First-principles data

According to DFT-PBEsol, a periodic (100) heterostructure of rutile-structured TiO2 and ZrO2 (2 and 1 cation planes in turn, stress-free, space group Pnn2) (remark: not checked against measurements; the rutile cell can't hold a distortion that may lower it) has a computed band gap of 2.2 eV. At the r2SCAN with semicore states level, an O atom (bonded to 2 Ga and 1 Zn at 1.82 to 2.10 Å) in amorphous InGaZnO4 of low density (4.75 g/cm³) (defect-free, quenched sample 8) (remark: such values missed their lab check; a learned potential made the glass) shows a quadrupole coupling C_Q of ¹⁷O of 4.95 MHz.